Task: estimate the r²SCAN+rVV10 result for the etch step (*Si)2(*SiH)SiH + HBr(g) → (*Si)2SiHBr + *SiH2 (HBr breaking the Si-Si dimer bond) on dimer-reconstructed Si(100)-(2×1) surface with each dimer atom capped by one H (A = 1.18 nm² per surface cell).
Answer: Si-Br separation at the saddle point (bond formed in the reaction) 3.30 angstrom, Si-H separation at the saddle point (bond formed in the reaction) 1.72 angstrom, Br-H separation at the saddle point (bond broken in the reaction) 2.08 angstrom, Si-Si distance at the transition state, a bond that the reaction breaks 2.91 angstrom and ω_imag at the TS, lower bound on its absolute value 519 cm^-1